NdPO4 (P6222): calculated and measured properties

### Lattice constant c
| source | value | notes |
|---|---|---|
| DFT-PBEsol | 6.317 Å | calculated |
| expt. | 6.35 Å | hexagonal |

### Lattice constant a
| source | value | notes |
|---|---|---|
| DFT-PBEsol | 7.068 Å | calculated |
| expt. | 6.99 Å | hexagonal |